Simulation summary

According to B3LYP-D4/C-PCM, the transition state in the aqueous oxidation of the Si-Si bond of SiH2(OH)-SiH3 (a cluster model of silicon) by ClO⁻ (3 further explicit waters, etchant at 1 mol/L, one-step oxidation; at this point: 2 Si-O bonds form, Si-Si breaks and O-Cl breaks) has a Si–Si_LG distance (LG: leaving group) of 2.355 angstrom, a modulus of the imaginary frequency ωi of 99 1/cm, a length of the partially formed Si-O bond of 2.305 angstrom and an angle between the incoming and leaving groups at the reaction center of 81 °.

At the B3LYP-D4/C-PCM level, the first transition state in the aqueous oxidation of the Si-Si bond of Si(NH2)3-SiH3 (a cluster model of silicon-rich nitride) by H2O2 (3 further explicit waters, etchant at 1 mol/L, multistep oxidation; at this point: Si-O forms) shows a Si–Si_LG distance (LG: leaving group) of 2.334 angstrom, a modulus of the imaginary frequency ωi of 63 1/cm, a length of the partially formed Si-O bond of 2.435 angstrom and an angle between the incoming and leaving groups at the reaction center of 76 °.